Relaxed structures from a DFT study of Al(CH3CH(CH2)CH3)2Cl adsorbed on Al/Cu-terminated η2-CuAl(001) (axes b < c < a)

They can include metastable forms and reference structures, such as a clean host or a free molecule. Learned potentials proposed many of the starting structures, and made any amorphous part.

A slab (Al73C8ClCu66H18), relaxed in rev-vdW-DF2 with the first 96 atoms held:
166
Lattice="12.7364 0 0 -3.9308 11.6078 0 0 0 30" pbc="T T F"
Al 2.988 1.012 6
Al 9.356 1.012 6
Cu 0.957 2.48 6.026
Cu 7.325 2.48 6.026
Al 1.677 4.881 6
Al 8.045 4.881 6
Cu -0.354 6.35 6.026
Cu 6.015 6.35 6.026
Al 0.367 8.75 6
Al 6.735 8.75 6
Cu -1.664 10.219 6.026
Cu 4.704 10.219 6.026
Al 0.236 0.08 6.053
Al 6.604 0.08 6.053
Al -1.074 3.949 6.053
Al 5.294 3.949 6.053
Al -2.385 7.819 6.053
Al 3.984 7.819 6.053
Cu 3.058 3.192 7.314
Cu 9.426 3.192 7.314
Cu 1.748 7.061 7.314
Cu 8.116 7.061 7.314
Cu 0.438 10.931 7.314
Cu 6.806 10.931 7.314
Cu 5.284 1.789 7.399
Cu 11.652 1.789 7.399
Cu 3.973 5.659 7.399
Cu 10.341 5.659 7.399
Cu 2.663 9.528 7.399
Cu 9.031 9.528 7.399
Al 0.909 2.464 8.638
Al 7.277 2.464 8.638
Al -0.401 6.334 8.638
Al 5.967 6.334 8.638
Al -1.711 10.203 8.638
Al 4.657 10.203 8.638
Al 3.487 1.181 8.86
Al 9.855 1.181 8.86
Al 2.177 5.05 8.86
Al 8.545 5.05 8.86
Al 0.866 8.919 8.86
Al 7.235 8.919 8.86
Al 4.754 3.767 9.083
Al 11.123 3.767 9.083
Al 3.444 7.636 9.083
Al 9.812 7.636 9.083
Al 2.134 11.505 9.083
Al 8.502 11.505 9.083
Cu 1.69 0.572 10.321
Cu 8.059 0.572 10.321
Cu 0.38 4.442 10.321
Cu 6.748 4.442 10.321
Cu -0.93 8.311 10.321
Cu 5.438 8.311 10.321
Cu 2.605 3.039 10.406
Cu 8.974 3.039 10.406
Cu 1.295 6.908 10.406
Cu 7.663 6.908 10.406
Cu -0.015 10.777 10.406
Cu 6.353 10.777 10.406
Al 3.986 1.35 11.72
Al 10.354 1.35 11.72
Al 0.37 2.282 11.668
Al 6.738 2.282 11.668
Cu 4.707 3.75 11.694
Cu 11.075 3.75 11.694
Al 2.676 5.219 11.72
Al 9.044 5.219 11.72
Al -0.941 6.151 11.668
Al 5.427 6.151 11.668
Cu 3.397 7.62 11.694
Cu 9.765 7.62 11.694
Al 1.366 9.088 11.72
Al 7.734 9.088 11.72
Al -2.251 10.02 11.668
Al 4.117 10.02 11.668
Cu 2.086 11.489 11.694
Cu 8.455 11.489 11.694
Cu 1.75 0.593 12.982
Cu 8.119 0.593 12.982
Cu 0.44 4.462 12.982
Cu 6.808 4.462 12.982
Cu -0.87 8.331 12.982
Cu 5.498 8.331 12.982
Cu 2.666 3.059 13.067
Cu 9.034 3.059 13.067
Cu 1.355 6.928 13.067
Cu 7.723 6.928 13.067
Cu 0.045 10.798 13.067
Cu 6.413 10.798 13.067
Al 4.659 3.734 14.305
Al 11.028 3.734 14.305
Al 3.349 7.604 14.305
Al 9.717 7.604 14.305
Al 2.039 11.473 14.305
Al 8.407 11.473 14.305
Al 7.215 2.441 14.541
Al -0.467 6.308 14.548
Al 5.902 6.308 14.548
Al 4.591 10.181 14.55
Al 0.894 2.473 14.607
Al -1.747 10.172 14.567
Al 3.451 1.159 14.741
Al 9.789 1.159 14.774
Al 8.474 5.029 14.783
Al 2.108 5.064 14.763
Al 0.809 8.875 14.77
Al 7.171 8.898 14.774
Cu 5.432 1.842 16.046
Cu 1.228 0.418 16.1
Cu 11.809 1.835 16.071
Cu 4.118 5.702 16.08
Cu 10.49 5.707 16.078
Cu 2.803 9.579 16.083
Cu 9.189 9.579 16.076
Cu 7.569 0.406 16.188
Cu -0.088 4.247 16.201
Cu 6.263 4.274 16.186
Cu 4.956 8.145 16.175
Cu -1.419 8.167 16.202
Al 3.929 3.478 17.145
Al 10.34 3.496 17.138
Al 2.651 7.363 17.14
Al 1.312 11.242 17.143
Al 7.714 11.228 17.105
Cu 3.311 1.127 17.228
Al 9.04 7.371 17.159
Cu 9.686 1.117 17.289
Al 7.688 2.6 17.319
Cu 2.001 4.962 17.271
Cu 8.375 4.99 17.3
Al 0.011 6.47 17.304
Al 6.377 6.468 17.328
Cu 0.677 8.875 17.28
Cu 7.064 8.855 17.286
Al 5.06 10.336 17.331
Al -1.377 10.344 17.491
Al 1.22 2.541 17.617
H -0.669 3.905 19.248
H -0.275 1.362 19.281
Al 2.66 1.14 19.488
H 5.662 2.093 19.508
C 0.486 2.106 19.58
Cl -2.111 10.558 19.769
C -0.222 3.374 20.116
H 1.579 4.615 20.095
H 1.201 11.236 20.132
H 0.917 1.645 20.502
C 5.844 2.285 20.581
H 10.644 2.338 20.564
H 6.915 2.114 20.776
H 5.63 3.349 20.77
C 0.758 4.34 20.779
C 11.371 2.999 21.063
H 0.25 5.268 21.083
C 3.471 1.66 21.225
C 1.378 11.507 21.191
C 4.968 1.37 21.441
H 3.281 2.74 21.367
H 10.834 3.897 21.408
H 2.436 11.296 21.41
H 1.2 3.885 21.681
H 0.757 10.836 21.804
H 2.876 1.14 22
H 11.757 2.471 21.951
H 5.208 1.589 22.5

A slab (Al73C8ClCu66H18), relaxed in rev-vdW-DF2 with the first 96 atoms held:
166
Lattice="12.7364 0 0 -3.9308 11.6078 0 0 0 30" pbc="T T F"
Al 2.988 1.012 6
Al 9.356 1.012 6
Cu 0.957 2.48 6.026
Cu 7.325 2.48 6.026
Al 1.677 4.881 6
Al 8.045 4.881 6
Cu -0.354 6.35 6.026
Cu 6.015 6.35 6.026
Al 0.367 8.75 6
Al 6.735 8.75 6
Cu -1.664 10.219 6.026
Cu 4.704 10.219 6.026
Al 0.236 0.08 6.053
Al 6.604 0.08 6.053
Al -1.074 3.949 6.053
Al 5.294 3.949 6.053
Al -2.385 7.819 6.053
Al 3.984 7.819 6.053
Cu 3.058 3.192 7.314
Cu 9.426 3.192 7.314
Cu 1.748 7.061 7.314
Cu 8.116 7.061 7.314
Cu 0.438 10.931 7.314
Cu 6.806 10.931 7.314
Cu 5.284 1.789 7.399
Cu 11.652 1.789 7.399
Cu 3.973 5.659 7.399
Cu 10.341 5.659 7.399
Cu 2.663 9.528 7.399
Cu 9.031 9.528 7.399
Al 0.909 2.464 8.638
Al 7.277 2.464 8.638
Al -0.401 6.334 8.638
Al 5.967 6.334 8.638
Al -1.711 10.203 8.638
Al 4.657 10.203 8.638
Al 3.487 1.181 8.86
Al 9.855 1.181 8.86
Al 2.177 5.05 8.86
Al 8.545 5.05 8.86
Al 0.866 8.919 8.86
Al 7.235 8.919 8.86
Al 4.754 3.767 9.083
Al 11.123 3.767 9.083
Al 3.444 7.636 9.083
Al 9.812 7.636 9.083
Al 2.134 11.505 9.083
Al 8.502 11.505 9.083
Cu 1.69 0.572 10.321
Cu 8.059 0.572 10.321
Cu 0.38 4.442 10.321
Cu 6.748 4.442 10.321
Cu -0.93 8.311 10.321
Cu 5.438 8.311 10.321
Cu 2.605 3.039 10.406
Cu 8.974 3.039 10.406
Cu 1.295 6.908 10.406
Cu 7.663 6.908 10.406
Cu -0.015 10.777 10.406
Cu 6.353 10.777 10.406
Al 3.986 1.35 11.72
Al 10.354 1.35 11.72
Al 0.37 2.282 11.668
Al 6.738 2.282 11.668
Cu 4.707 3.75 11.694
Cu 11.075 3.75 11.694
Al 2.676 5.219 11.72
Al 9.044 5.219 11.72
Al -0.941 6.151 11.668
Al 5.427 6.151 11.668
Cu 3.397 7.62 11.694
Cu 9.765 7.62 11.694
Al 1.366 9.088 11.72
Al 7.734 9.088 11.72
Al -2.251 10.02 11.668
Al 4.117 10.02 11.668
Cu 2.086 11.489 11.694
Cu 8.455 11.489 11.694
Cu 1.75 0.593 12.982
Cu 8.119 0.593 12.982
Cu 0.44 4.462 12.982
Cu 6.808 4.462 12.982
Cu -0.87 8.331 12.982
Cu 5.498 8.331 12.982
Cu 2.666 3.059 13.067
Cu 9.034 3.059 13.067
Cu 1.355 6.928 13.067
Cu 7.723 6.928 13.067
Cu 0.045 10.798 13.067
Cu 6.413 10.798 13.067
Al 4.659 3.734 14.305
Al 11.028 3.734 14.305
Al 3.349 7.604 14.305
Al 9.717 7.604 14.305
Al 2.039 11.473 14.305
Al 8.407 11.473 14.305
Al 7.22 2.442 14.548
Al -0.468 6.308 14.548
Al 5.902 6.308 14.549
Al 4.59 10.181 14.55
Al 0.893 2.47 14.605
Al -1.745 10.175 14.572
Al 3.455 1.162 14.723
Al 9.789 1.157 14.777
Al 8.473 5.03 14.785
Al 2.108 5.062 14.763
Al 0.809 8.874 14.77
Al 7.171 8.898 14.776
Cu 5.432 1.842 16.046
Cu 1.218 0.414 16.104
Cu 11.808 1.837 16.079
Cu 4.118 5.701 16.081
Cu 10.489 5.707 16.08
Cu 2.802 9.58 16.084
Cu 9.189 9.579 16.084
Cu 7.568 0.406 16.188
Cu -0.091 4.249 16.203
Cu 6.263 4.274 16.186
Cu 4.955 8.144 16.175
Cu -1.421 8.168 16.206
Al 3.932 3.476 17.148
Al 10.333 3.495 17.137
Al 2.652 7.364 17.141
Al 1.307 11.243 17.14
Al 7.709 11.228 17.109
Cu 3.303 1.126 17.19
Al 9.037 7.37 17.16
Cu 9.68 1.117 17.294
Al 7.675 2.596 17.339
Cu 2.002 4.963 17.273
Cu 8.372 4.989 17.302
Al 0.012 6.472 17.304
Al 6.374 6.468 17.329
Cu 0.677 8.875 17.28
Cu 7.061 8.854 17.288
Al 5.058 10.335 17.331
Al -1.37 10.349 17.496
Al 1.22 2.545 17.598
H -0.241 1.383 19.311
H -0.565 3.935 19.284
Al 2.643 1.181 19.45
C 0.541 2.104 19.612
H 5.502 2.075 19.68
Cl -2.046 10.596 19.808
H 1.214 11.215 20.003
C -0.127 3.394 20.149
H 1.698 4.597 20.106
H 6.777 0.105 20.516
H 0.949 1.625 20.539
H 10.715 2.408 20.613
C 5.703 0.22 20.734
C 5.276 1.688 20.697
C 0.886 4.331 20.804
C 3.762 1.841 20.941
H 3.516 2.913 21.06
C 11.463 3.051 21.104
H 0.403 5.266 21.127
H 10.952 3.964 21.45
H 7.18 2.423 21.485
H 5.834 3.581 21.634
C 6.101 2.514 21.689
H 1.337 3.858 21.692
H 1.578 11.391 21.728
H 3.485 1.353 21.895
H 11.84 2.516 21.992
H 5.921 2.174 22.722

A slab (Al73C8ClCu66H18), relaxed in rev-vdW-DF2 with the first 96 atoms held:
166
Lattice="12.7364 0 0 -3.9308 11.6078 0 0 0 30" pbc="T T F"
Al 2.988 1.012 6
Al 9.356 1.012 6
Cu 0.957 2.48 6.026
Cu 7.325 2.48 6.026
Al 1.677 4.881 6
Al 8.045 4.881 6
Cu -0.354 6.35 6.026
Cu 6.015 6.35 6.026
Al 0.367 8.75 6
Al 6.735 8.75 6
Cu -1.664 10.219 6.026
Cu 4.704 10.219 6.026
Al 0.236 0.08 6.053
Al 6.604 0.08 6.053
Al -1.074 3.949 6.053
Al 5.294 3.949 6.053
Al -2.385 7.819 6.053
Al 3.984 7.819 6.053
Cu 3.058 3.192 7.314
Cu 9.426 3.192 7.314
Cu 1.748 7.061 7.314
Cu 8.116 7.061 7.314
Cu 0.438 10.931 7.314
Cu 6.806 10.931 7.314
Cu 5.284 1.789 7.399
Cu 11.652 1.789 7.399
Cu 3.973 5.659 7.399
Cu 10.341 5.659 7.399
Cu 2.663 9.528 7.399
Cu 9.031 9.528 7.399
Al 0.909 2.464 8.638
Al 7.277 2.464 8.638
Al -0.401 6.334 8.638
Al 5.967 6.334 8.638
Al -1.711 10.203 8.638
Al 4.657 10.203 8.638
Al 3.487 1.181 8.86
Al 9.855 1.181 8.86
Al 2.177 5.05 8.86
Al 8.545 5.05 8.86
Al 0.866 8.919 8.86
Al 7.235 8.919 8.86
Al 4.754 3.767 9.083
Al 11.123 3.767 9.083
Al 3.444 7.636 9.083
Al 9.812 7.636 9.083
Al 2.134 11.505 9.083
Al 8.502 11.505 9.083
Cu 1.69 0.572 10.321
Cu 8.059 0.572 10.321
Cu 0.38 4.442 10.321
Cu 6.748 4.442 10.321
Cu -0.93 8.311 10.321
Cu 5.438 8.311 10.321
Cu 2.605 3.039 10.406
Cu 8.974 3.039 10.406
Cu 1.295 6.908 10.406
Cu 7.663 6.908 10.406
Cu -0.015 10.777 10.406
Cu 6.353 10.777 10.406
Al 3.986 1.35 11.72
Al 10.354 1.35 11.72
Al 0.37 2.282 11.668
Al 6.738 2.282 11.668
Cu 4.707 3.75 11.694
Cu 11.075 3.75 11.694
Al 2.676 5.219 11.72
Al 9.044 5.219 11.72
Al -0.941 6.151 11.668
Al 5.427 6.151 11.668
Cu 3.397 7.62 11.694
Cu 9.765 7.62 11.694
Al 1.366 9.088 11.72
Al 7.734 9.088 11.72
Al -2.251 10.02 11.668
Al 4.117 10.02 11.668
Cu 2.086 11.489 11.694
Cu 8.455 11.489 11.694
Cu 1.75 0.593 12.982
Cu 8.119 0.593 12.982
Cu 0.44 4.462 12.982
Cu 6.808 4.462 12.982
Cu -0.87 8.331 12.982
Cu 5.498 8.331 12.982
Cu 2.666 3.059 13.067
Cu 9.034 3.059 13.067
Cu 1.355 6.928 13.067
Cu 7.723 6.928 13.067
Cu 0.045 10.798 13.067
Cu 6.413 10.798 13.067
Al 4.659 3.734 14.305
Al 11.028 3.734 14.305
Al 3.349 7.604 14.305
Al 9.717 7.604 14.305
Al 2.039 11.473 14.305
Al 8.407 11.473 14.305
Al 7.215 2.439 14.54
Al -1.778 10.169 14.528
Al 4.594 10.183 14.547
Al 0.872 2.464 14.576
Al -0.454 6.309 14.553
Al 5.908 6.312 14.55
Al 3.433 1.136 14.784
Al 9.793 1.162 14.776
Al 8.479 5.028 14.779
Al 2.121 5.058 14.752
Al 0.808 8.895 14.77
Al 7.173 8.901 14.773
Cu 1.222 0.434 16.135
Cu 5.427 1.839 16.055
Cu 11.813 1.842 16.081
Cu 4.13 5.703 16.086
Cu 10.493 5.707 16.074
Cu 2.812 9.583 16.082
Cu 9.188 9.584 16.077
Cu 7.58 0.413 16.183
Cu -0.086 4.264 16.187
Cu 6.272 4.276 16.174
Cu 4.967 8.15 16.172
Cu -1.399 8.152 16.171
Al 2.672 7.371 17.145
Al 7.737 11.246 17.147
Al 3.939 3.476 17.151
Al 10.367 3.51 17.171
Cu 2.012 4.986 17.249
Al 9.047 7.373 17.151
Al 1.363 11.26 17.181
Cu 3.309 1.122 17.324
Cu 9.695 1.126 17.29
Al 7.705 2.608 17.307
Cu 8.384 4.993 17.297
Al 0.018 6.469 17.322
Al 6.384 6.47 17.329
Cu 0.704 8.87 17.283
Cu 7.075 8.862 17.288
Al 5.078 10.344 17.322
Al -1.288 10.363 17.305
Al 1.256 2.582 17.514
H -2.159 10.017 19.16
H 5.724 2.787 19.269
Al 2.941 1.273 19.776
Cl 0.777 2.36 19.77
H 5.783 0.471 20.134
H 8.396 9.612 20.21
H 8.759 11.361 20.198
C -2.207 10.075 20.293
C 5.589 2.642 20.367
H 3.663 3.65 20.416
H -2.508 7.907 20.382
H 7.311 1.293 20.527
H -0.798 8.418 20.466
C 9.068 10.388 20.61
C 6.226 1.297 20.72
C 4.082 2.654 20.659
H 7.395 3.811 20.793
H 5.891 4.766 20.774
C -1.822 8.677 20.777
H -0.22 10.749 20.819
C -1.245 11.165 20.767
C 6.325 3.794 21.059
H 8.924 10.433 21.702
H 6.07 1.062 21.787
H 3.93 2.529 21.752
H -1.502 11.44 21.809
H -1.865 8.634 21.877
H 6.245 3.699 22.154

A slab (Al73C8ClCu66H18), relaxed in rev-vdW-DF2 with the first 96 atoms held:
166
Lattice="12.7364 0 0 -3.9308 11.6078 0 0 0 30" pbc="T T F"
Al 2.988 1.012 6
Al 9.356 1.012 6
Cu 0.957 2.48 6.026
Cu 7.325 2.48 6.026
Al 1.677 4.881 6
Al 8.045 4.881 6
Cu -0.354 6.35 6.026
Cu 6.015 6.35 6.026
Al 0.367 8.75 6
Al 6.735 8.75 6
Cu -1.664 10.219 6.026
Cu 4.704 10.219 6.026
Al 0.236 0.08 6.053
Al 6.604 0.08 6.053
Al -1.074 3.949 6.053
Al 5.294 3.949 6.053
Al -2.385 7.819 6.053
Al 3.984 7.819 6.053
Cu 3.058 3.192 7.314
Cu 9.426 3.192 7.314
Cu 1.748 7.061 7.314
Cu 8.116 7.061 7.314
Cu 0.438 10.931 7.314
Cu 6.806 10.931 7.314
Cu 5.284 1.789 7.399
Cu 11.652 1.789 7.399
Cu 3.973 5.659 7.399
Cu 10.341 5.659 7.399
Cu 2.663 9.528 7.399
Cu 9.031 9.528 7.399
Al 0.909 2.464 8.638
Al 7.277 2.464 8.638
Al -0.401 6.334 8.638
Al 5.967 6.334 8.638
Al -1.711 10.203 8.638
Al 4.657 10.203 8.638
Al 3.487 1.181 8.86
Al 9.855 1.181 8.86
Al 2.177 5.05 8.86
Al 8.545 5.05 8.86
Al 0.866 8.919 8.86
Al 7.235 8.919 8.86
Al 4.754 3.767 9.083
Al 11.123 3.767 9.083
Al 3.444 7.636 9.083
Al 9.812 7.636 9.083
Al 2.134 11.505 9.083
Al 8.502 11.505 9.083
Cu 1.69 0.572 10.321
Cu 8.059 0.572 10.321
Cu 0.38 4.442 10.321
Cu 6.748 4.442 10.321
Cu -0.93 8.311 10.321
Cu 5.438 8.311 10.321
Cu 2.605 3.039 10.406
Cu 8.974 3.039 10.406
Cu 1.295 6.908 10.406
Cu 7.663 6.908 10.406
Cu -0.015 10.777 10.406
Cu 6.353 10.777 10.406
Al 3.986 1.35 11.72
Al 10.354 1.35 11.72
Al 0.37 2.282 11.668
Al 6.738 2.282 11.668
Cu 4.707 3.75 11.694
Cu 11.075 3.75 11.694
Al 2.676 5.219 11.72
Al 9.044 5.219 11.72
Al -0.941 6.151 11.668
Al 5.427 6.151 11.668
Cu 3.397 7.62 11.694
Cu 9.765 7.62 11.694
Al 1.366 9.088 11.72
Al 7.734 9.088 11.72
Al -2.251 10.02 11.668
Al 4.117 10.02 11.668
Cu 2.086 11.489 11.694
Cu 8.455 11.489 11.694
Cu 1.75 0.593 12.982
Cu 8.119 0.593 12.982
Cu 0.44 4.462 12.982
Cu 6.808 4.462 12.982
Cu -0.87 8.331 12.982
Cu 5.498 8.331 12.982
Cu 2.666 3.059 13.067
Cu 9.034 3.059 13.067
Cu 1.355 6.928 13.067
Cu 7.723 6.928 13.067
Cu 0.045 10.798 13.067
Cu 6.413 10.798 13.067
Al 4.659 3.734 14.305
Al 11.028 3.734 14.305
Al 3.349 7.604 14.305
Al 9.717 7.604 14.305
Al 2.039 11.473 14.305
Al 8.407 11.473 14.305
Al 0.847 2.439 14.537
Al 7.213 2.458 14.533
Al -0.466 6.313 14.544
Al -1.769 10.181 14.546
Al 4.599 10.162 14.53
Al 5.918 6.309 14.552
Al 3.426 1.164 14.772
Al 9.8 1.156 14.791
Al 2.119 5.032 14.773
Al 8.494 5.038 14.758
Al 0.811 8.898 14.775
Al 7.173 8.9 14.772
Cu 7.613 0.425 16.113
Cu 5.445 1.839 16.072
Cu 11.795 1.87 16.073
Cu -0.073 4.284 16.138
Cu 4.132 5.709 16.077
Cu 10.509 5.679 16.094
Cu 2.828 9.584 16.087
Cu 9.184 9.586 16.081
Cu 1.221 0.419 16.16
Cu 6.286 4.271 16.185
Cu -1.396 8.147 16.165
Cu 4.973 8.15 16.18
Al 9.063 7.371 17.147
Al 1.365 11.242 17.133
Al 4 3.506 17.165
Al 2.685 7.375 17.159
Al 7.756 11.278 17.194
Cu 3.331 1.125 17.288
Cu 9.71 1.146 17.336
Al 1.333 2.611 17.305
Al 7.784 2.622 17.287
Cu 2.025 4.995 17.291
Cu 8.409 4.988 17.259
Al 0.021 6.469 17.32
Al 6.41 6.472 17.316
Cu 0.708 8.862 17.288
Cu 7.082 8.872 17.282
Al -1.295 10.342 17.319
Al 5.104 10.37 17.299
Al 10.494 3.548 17.453
H 6.729 1.916 19.107
H 8.433 11.515 19.177
Cl 11.083 3.665 19.706
Al 9.816 1.62 19.783
H 3.517 11.298 19.927
H 1.748 11.489 20.086
C 6.8 1.76 20.221
H 8.088 9.342 20.322
H -2.93 9.822 20.345
C 8.402 11.502 20.311
C 6.654 0.257 20.443
H 1.646 0.648 20.358
H 0.404 1.928 20.415
H 4.655 2.166 20.406
H 8.177 3.383 20.619
H 5.698 3.606 20.589
C 8.158 2.279 20.696
C 8.801 10.083 20.716
C 10.921 0.275 20.764
C 0.651 0.91 20.751
C 5.616 2.53 20.809
H 6.347 10.98 20.76
H 6.724 0.021 21.519
H 10.961 0.602 21.821
H 8.268 2.051 21.776
H 8.812 9.995 21.815
H 0.713 0.927 21.852
H 5.59 2.413 21.905
